{"compound": "L12 SnPt3", "method": "PET-OMAD-S (machine-learned potential)", "longitudinal wave velocity of the polycrystalline aggregate [km s⁻¹]": 3.967, "transverse acoustic velocity vT in polycrystalline form [km s⁻¹]": 1.831, "ΘD (elastic) [K]": 243.5}
{"compound": "Cu2AgRh", "space_group": "P4/mmm, #123", "system": "fixed NiAgCu2 cell", "method": "DFT (PBEsol)", "ρλ perpendicular to the c-axis [10⁻¹⁶ Ω m²]": 7.696, "ρλ along the c-axis [10⁻¹⁶ Ω m²]": 8.995}
{"compound": "indium monotelluride-II", "method": "DFT (PBEsol)", "N(E) within ~0.2 eV of EF [states/eV per atom]": 0.452, "avg. Fermi velocity vF [10⁵ m/s]": 10.26, "polarization-averaged intraband plasma energy [eV]": 6.881, "direction-averaged ρλ [10⁻¹⁶ Ω m²]": 11.65}
{"compound": "rhombohedral perovskite potassium niobate", "system": "(0001) in-plane biaxial strain of -1.5%", "method": "DFT (PBE)", "remark": "doubtful", "hole effective mass mh* harmonically averaged over directions [m₀]": 1.491}